optB88-vdW run on InPd6Te [P4/mmm] finished: enthalpy of formation = -0.26 eV per atom
MACE-MPA-0 (machine-learned potential) run on FeCo2Ge4 [#12] finished: incompressibility = 84 GPa
HSE12s run on NbRu5CoAl5 [#119], P = 12 GPa finished: cell volume per atom = 12.6 A^3/atom
WC run on Sc3Y2Ga2N7 [R3m] finished: calculated E_gap = 0.34 eV
r2SCAN+rVV10 run on MnV2B4 [Immm] (remark: doubtful) finished: enthalpy of formation = -0.65 eV per atom
SG4 run on PdGe2 [#12] finished: cell volume per atom = 17.1 A^3/atom
r²SCAN run on AuAgCl6 [#149], +2.25% biaxial (0001) strain at constant perpendicular cell length finished: strain energy per atom = 3.882 meV atom⁻¹, average in-plane stress (σxx + σyy)/2 (tensile > 0) = 1.346 GPa
r²SCAN run on In4NPAs2 [P-4m2] finished: Hill shear modulus = 31.98 GPa, aggregate Young's modulus Y (VRH) = 83.68 GPa, C11 = 124.9 GPa, C12 = 39.22 GPa, C13 = 57.90 GPa, C33 = 95.52 GPa
PBEsol+DMFT run on Ni2AuZn [#123], P = 7.5 GPa finished: maximum PM-phase persistent d-shell moment = 0.219 μB, max. instantaneous d moment = 0.965 μB, effective mass enhancement = 1.872
GGA-PBEsol run on AuTaS3 [#63], P = 8 GPa finished: calculated E_gap = 0.00 eV
r²SCAN run on Cs2Au2HfSe4 [#21] finished: hole effective mass (harmonic mean over directions) = 0.670 m_e, Hill shear modulus = 15.08 GPa, aggregate Young's modulus Y (VRH) = 38.20 GPa, ν (Hill average) = 0.267, polycrystalline longitudinal sound velocity = 2.632 km s⁻¹
GGA-PBEsol run on Ga2Al4P5As [#156] finished: minimum optical phonon frequency ω_min at the Γ point (imaginary modes negative) = 51.74 1/cm, mean high-frequency relative permittivity = 9.332, strong optical absorption onset E_onset at 10 μm⁻¹ = 2.753 eV, optical reflectance for 589 nm light = 32.31 %, n(589 nm) = 3.634, 589 nm extinction coefficient = 0.057
PET-MAD-S 1.6+D3(BJ) (machine-learned potential) run on C8H12 [C2/c], at 6 GPa finished: minimum optical phonon frequency ω_min at the Γ point (imaginary modes negative) = 115.9 1/cm
vdW-DF-cx run on CdSn5O6, 2D sheet (remark: doubtful) finished: electron affinity (EA) = 3.42 eV
PET-OMat-S+D3(BJ) (machine-learned potential) run on Mg2AlSbN4 [#31], -1.5% [001] uniaxial strain finished: strain energy per atom = 1.782 meV atom⁻¹, uniaxial stress (tension positive) = -2.887 GPa
GGA-PBEsol run on RbBaHgBi [#216] finished: minimum optical phonon frequency ω_min at the Γ point (imaginary modes negative) = 35.43 1/cm, Δn (ne − no) = 0.000
HSE run on InAsS4 [#82] finished: minimum optical phonon frequency ω_min at the Γ point (imaginary modes negative) = 72.82 1/cm
PBEsol+D3(BJ) run on ordered Cd0.5Zn0.5Se [#156] (remark: without LO-TO splitting) finished: ω_max(Γ) = 222 1/cm
PET-OMat-S (machine-learned potential) run on Sr2Rh2Pt [#71] (remark: without LO-TO splitting) finished: ω_max(Γ) = 232 1/cm
LDA run on KMn2Cl7 [#65] (remark: not the ground state; doubtful: it includes the strain energy of another functional's geometry) finished: enthalpy of formation = -1.37 eV per atom
GGA-PBEsol run on Ag3Cu5 [#8] finished: enthalpy of formation = 0.11 eV per atom
r²SCAN run on MoCu3RuNi3 [Pmm2] finished: cell volume per atom = 12.0 A^3/atom
r²SCAN run on AgSn [#65] (remark: doubtful) finished: 589 nm extinction coefficient = 4.540
optB86b-vdW run on SrHfSb [I4/mmm] finished: near-Fermi-level density of states (DOS, window half-width ≈ 0.2 eV) = 0.891 states/eV per atom
LDA run on monoclinic benzene (C6H6) [P21/c], at 2 GPa finished: calculated E_gap = 3.72 eV
SCAN run on NbC [#187], -1.6% [0001] uniaxial strain finished: near-Fermi-level density of states (DOS, window half-width ≈ 0.2 eV) = 0.786 states/eV per atom, mean Fermi velocity ⟨vF⟩ = 3.677 10⁵ m/s
PET-OMat-S (machine-learned potential) run on CoNiPt2 [Pmm2] finished: cell volume per atom = 13.4 A^3/atom
GGA-PBEsol run on ReSnTeS2Se [#8], +1.5% isotropic strain within the (010) plane finished: cell volume per atom = 23.7 A^3/atom
HSE run on Ba2Sc2O5 [#123] finished: unit cell dimension a = 4.139 Å, length of lattice vector c = 8.232 Å, mass density = 5.235 g/cm³, mean nearest-neighbour (NN) spacing = 2.219 Å
rSCAN run on Zr2C [#164] finished: near-Fermi-level density of states (DOS, window half-width ≈ 0.2 eV) = 0.615 states/eV per atom, mean Fermi velocity ⟨vF⟩ = 3.220 10⁵ m/s
HSE run on InSbH6 [#225] (remark: doubtful: it includes the strain energy of another functional's geometry) finished: enthalpy of formation = 0.42 eV per atom
r²SCAN run on AgInSn [F-43m] finished: cell volume per atom = 25.9 A^3/atom